## amorphous In-Ga-Zn oxide (In:Ga:Zn = 1:3:2), In atom (with a share of the trapped electrons; neighbours O at 2.10, 2.21, 2.23 and 2.56 Å; nearest metal Zn at 2.57 Å; 2.73 Å from the defect) at interstitial H (charge -1; as a hydroxyl; nearest metals Zn at 2.4 Å, Zn at 2.4 Å, Zn at 2.4 Å, Ga at 2.6 Å and In at 2.7 Å)
r2SCAN results
remark: not checked against measurements; a learned potential made the glass; metals trap two of the electrons, and in HSE06 such forms are almost never as stable as charge +1; includes a lasting rearrangement of the glass; without the cell's charged background, about 0.2 eV higher per unit of positive charge; with the core hole its sign may differ
initial-state indium 1s core-electron binding energy minus its mean value in the film without defects: -0.31 eV
In 1s binding energy shift without final-state effects, relative to the same atom in the absence of the defect: -0.15 eV

## gas-phase dissociation WCl5(NMe3)⁻ → WCl4(NMe3) + Cl⁻
ωB97M-V//ωB97X-D3(BJ) results
remark: not checked against measurements
fragmentation energy at 0 K: 2.20 eV

## isolated Ag adatom at the A step of stepped Ni(111) (square microfacet)
transition-state theory on RPBE results
remark: the same calculation in r2SCAN+rVV10 missed its lab check on barriers; the prefactor is assumed, and may be tenfold off
exchange-mediated step-descent rate per path, 25 °C: 0.11 s⁻¹
exchange-mediated step-descent rate per path, 100 °C: 44 s⁻¹
exchange-mediated step-descent rate per path, 250 °C: 41000 s⁻¹
exchange-mediated step-descent rate per path, 400 °C: 1.8e+06 s⁻¹

## O vacancy with added N near the amorphous La2O3/amorphous SiO2 interface, 1.8 Å into the amorphous La2O3 from interface 1
HSE06 results
remark: one site in one model; the passivant doesn't stay bonded at the defect; includes a wider rearrangement of the stack; an unsure charge correction; its depth differs with its charge; this method missed its lab check
thermodynamic transition level ε(+4/+1) relative to the valence band maximum of amorphous La2O3: 2.30 eV

## the reaction Mo(PF3)5* → Mo(PF3)4* + PF3* on Si-terminated Mo5Si3(110)
rev-vdW-DF2 results
remark: this method missed its lab check
activation energy (E_a) relative to the adsorbed reactant state: 0.54 eV

## γ-InSe (R3m) with Cl on 3.12% of the Se sites (5.3×10²⁰ cm⁻³), bulk layered crystal, periodic array of neutral dopants, site beside 3 In (in its layer's upper half, along z), at the undoped r2SCAN+rVV10 lattice, no spin-orbit coupling
LAK on r2SCAN+rVV10 geometries results
remark: not checked against measurements
ε_F − ε_c for rigid undoped-host bands at matched electron concentration: 0.649 eV
N(E_F) of the undoped host with rigid bands filled to the same electron concentration: 5.2e+21 per eV per cm³

## silicon carbide (SiC) (space group #186), Si_C at the C core of the vacancy-type Frank partial dislocation, 4H polytype, Burgers vector 1/4[0001], line along ⟨11-20⟩, fault plane (0001), lowest core structure found, one defect per 12.3 Å of line
HSE06 on r2SCAN geometries results
remark: the same calculation in r2SCAN missed its lab check in Si
segregation energy to the dislocation with E_F at VBM + 0.74 eV, sign chosen so that positive means attraction: 4.60 eV
segregation energy to the dislocation with E_F at VBM + 2.27 eV, sign chosen so that positive means attraction: 4.21 eV

## SiH3SiH2 adsorbed on I-precovered Mo(110) with 5.3 I atoms per nm², 1.12 nm² cell
rev-vdW-DF2 results
remark: this method missed its lab check on clean surfaces; the layer rearranges into a higher form than its reference, and a lower one may exist; an adsorbate has partly split; an adsorbed state may be short-lived
formation energy ΔE_f with respect to gaseous SiH4 and H2: -1.74 eV
change in E_ads with respect to the pristine surface (positive = less strongly bound): 0.51 eV

## T-phase (P4mm) PbZr0.5Ti0.5O3 (001) layer between two grounded Rh (001) contacts, 17 cation planes thick, ending in (Zr,Ti)O2, ordered alloy, fcc Rh strained to fit the film, abrupt single-domain model
PBEsol on r2SCAN+rVV10 geometries results
remark: the same calculation in r2SCAN+rVV10 missed its lab check; the electrode is strained by up to 6.0%; includes any change in the interface's bonding
change in the interfacial barrier E_C − E_F on ferroelectric switching (P away from minus toward the electrode): 0.87 eV

## RhH(CO)4 + GeH2 → Rh(GeH3)(CO)4 (insertion, gas phase)
transition-state theory with Eckart tunneling on r2SCAN-D4//ωB97X-D3(BJ) results
remark: the same calculation in ωB97M-V missed its lab check on rates; a lower saddle may exist; overstated, as the saddle lies below the reactants; may be far slower at low pressure
log10 of the bimolecular rate constant in cm³/(molecule·s) at 100 °C (high-pressure limit): -9.5
log10 of the bimolecular rate constant in cm³/(molecule·s) at 200 °C (high-pressure limit): -9.5
log10 of the bimolecular rate constant in cm³/(molecule·s) at 300 °C (high-pressure limit): -9.4
log10 of the bimolecular rate constant in cm³/(molecule·s) at 400 °C (high-pressure limit): -9.4

## bare (0001)-oriented β-Si3N4 surface, band of the rock of CH3 bonded to N (mixed with the antisymmetric deformation of CH3 bonded to N; the highest in wavenumber of 3 such; one mode per cell) at the reacting site after the step SiMe3(NMe2) → SiMe3* + NMe2*, 1.5 nm² cell
PBEsol results
remark: not checked against measurements; the product may have lower forms
absolute IR intensity A per cell (E-field perpendicular to the surface): 19 km/mol

## amorphous InGaZnO4, In atom (with a share of the trapped electrons; neighbours O at 2.15, 2.19, 2.22 and 2.33 Å; nearest metal Ga at 2.68 Å; 4.92 Å from the defect) at an O vacancy holding one H (charge -1; as H on metal; the missing O was bonded to 1 In, 2 Ga and 1 Zn; nearest metals Zn at 1.9 Å, Ga at 1.9 Å, In at 2.5 Å, Ga at 2.9 Å and Ga at 3.1 Å)
LAK ΔSCF on r2SCAN geometries results
remark: not checked against measurements; a learned potential made the glass; it may ionize in a larger cell; metals trap two of the electrons, and in HSE06 such forms are almost never as stable as charge +1; includes a lasting rearrangement of the glass; without the cell's charged background, about 0.2 eV higher per unit of positive charge
In 3d XPS binding energy shift vs. the mean over In atoms in the defect-free film: -0.47 eV

## wurtzite beryllia (space group #186), F incorporated on the O sublattice (FO), net spin 0 μB at charge -1 and 1 μB at charge -2
DD-r2SCAN + one-dimensional multiphonon theory with HSE06 coupling results
remark: one charge is never the lowest (negative U); such values missed their lab check badly, and real capture can be far faster
electron-capture cross section of the -1 charge state at 300 K, direct multiphonon process: 2.2e-19 cm²

## bare Ti(0001) surface, ordered monolayer of the thiol C6H6S (R-SH → RS* + ½ H2, R = phenyl), 4.49 molecules per nm², 2 per cell
optB88-vdW on rev-vdW-DF2 geometries results
remark: not checked against measurements; r2SCAN+rVV10's magnetism here may be an artefact; noisy by about 0.05 eV
work function of the surface without the monolayer: 4.58 eV

## the reaction HI* → H* + I* on Ir(111) precovered with 1.9 (MeCp) per nm², 1.61 nm² cell
optB88-vdW//rev-vdW-DF2 results
remark: the same calculation in rev-vdW-DF2 missed its lab check on clean surfaces' barriers; any barrier to entering the layer is left out; the saddle is mainly another motion than the bond's breaking
apparent activation barrier, referenced to the gas-phase reactant: -0.30 eV

## TaN (space group P-62m), S migration by the interstitial mechanism, at rest S takes a site of N and pushes that atom out, in the slowest direction, within the (001) plane
RPBE + harmonic transition-state theory on rescaled r2SCAN geometries and vibrations results
remark: not checked against measurements; the small cell strains the interstitial, raising its energy; the small cell strains the saddle, raising its energy; one saddle of the network is mostly a move of host atoms, with an assumed prefactor; a lower path may have been missed; most of the impurity would be trapped at vacancies, so a measured diffusivity would be lower
common logarithm of the diffusion constant in m² s⁻¹ at 100 °C: -71.5
common logarithm of the diffusion constant in m² s⁻¹ at 400 °C: -42.5
common logarithm of the diffusion constant in m² s⁻¹ at 800 °C: -29.1
activation energy for diffusion from the Arrhenius slope at 400 °C: 4.81 eV
base-10 logarithm of the Arrhenius prefactor for diffusion in m²/s at 400 °C: -6.5

## clean In2O3(111) (bixbyite, space group Ia-3), F atom (bonded to 3 In of the surface) of reacted F2 (split into 2 × F (on In)), coverage 0.56 per nm²
r2SCAN ΔSCF on r2SCAN+rVV10 geometries results
remark: not checked against measurements; other products may be lower
F 1s binding energy shift relative to F bonded to F in gas-phase F2: -6.21 eV
initial-state F 1s CLS vs F bonded to F in F2(g): -2.83 eV
F 1s binding-energy shift due to final-state effects (relative to F bonded to F in F2 gas): -3.38 eV

## a free-standing (111) film of 6 cation layers cut from monoclinic (P21/c) HfO2, bare, doped with 2 Y for Hf and 1 O vacancy per 49 Å² cell, dopants in the second cation layer
r2SCAN+rVV10 results
remark: not checked against measurements
layer-resolved mean bond-vector change on doping, cation layer 1 from the dopant side: 0.44 Å
layer-resolved mean bond-vector change on doping, cation layer 2 from the dopant side: 0.35 Å
layer-resolved mean bond-vector change on doping, cation layer 3 from the dopant side: 0.12 Å
layer-resolved mean bond-vector change on doping, cation layer 4 from the dopant side: 0.05 Å
layer-resolved mean bond-vector change on doping, cation layer 5 from the dopant side: 0.02 Å
layer-resolved mean bond-vector change on doping, cation layer 6 from the dopant side: 0.01 Å

## amorphous mixed oxide of indium, gallium and zinc in the atomic proportions 2:3:1, O atom (bonded to 2 In and 2 Ga at 1.87 to 2.23 Å), defect-free, quenched sample 6
r2SCAN with semicore states results
remark: such values missed their lab check; a learned potential made the glass
C_Q (e²qQ/h) of ¹⁷O: 1.24 MHz

## amorphous mixed oxide of indium, gallium and zinc in the atomic proportions 10:1:1, In atom (with a share of the trapped electrons; neighbours O at 2.06, 2.14, 2.15 and 2.45 Å; nearest metal In at 2.85 Å; 2.05 Å from the defect) at an O vacancy (charge 0; the missing O was bonded to 3 In and 1 Zn; nearest metals In at 2.1 Å, In at 2.1 Å, Zn at 2.6 Å, In at 2.9 Å and Zn at 3.7 Å)
r2SCAN results
remark: such values missed their lab check, which had only other elements; a learned potential made the glass; the sign means little, as η is near 1
QCC C_Q for In-115: 169 MHz
η_Q: 0.89

## wurtzite aluminum nitride (space group #186), pair made of Mg incorporated on the Al sublattice and the H interstitial (Mg_{Al}–H_{i}), net spin 1 μB at charge +1 and 0 μB at charge 0
HSE06 results
remark: from an extrapolated curve; such values missed their lab check
Franck–Condon energy E_FC in final charge state +1, from the ground-state geometry of initial charge state 0: 0.53 eV
Huang-Rhys parameter for charge state +1, from the relaxed geometry of charge state 0: 8.5

## Ge(110) with a monolayer of H (one on each outermost Ge atom), etch step (*Ge)(*GeH)GeCl2 + HCl(g) → (*Ge)GeCl3 + *GeH2 (HCl breaking the Ge-Ge chain bond; once the site has reacted with 1 HCl), 1.36 nm² cell
r2SCAN+rVV10 results
ΔE_ZPE of adsorption into the pre-reaction state: 0.04 eV

## TiN(111), with a full layer of F in the places of the next N, recoil ejection of N from the surface, kick along the outward normal to the N atom, which has 6 N-Ti bonds to the surface and lies 2.45 Å below the highest atom, 0.93 nm² cell at 0 K
r2SCAN results
⟨d(N-Ti)⟩ to the surface before the kick: 2.05 Å
net atomic charge from Bader analysis of the N atom about to be kicked: -1.86 e
pre-recoil average Bader net charge of the titanium atoms bonded to it: 1.74 e

## nickel disilicide (NiSi2) (space group #225), interstitial Cu diffusion
optB86b-vdW on r2SCAN geometries results
remark: not checked against measurements
migration barrier in all three dimensions: 1.20 eV
solution energy at the highest saddle point, relative to bulk Cu: 3.33 eV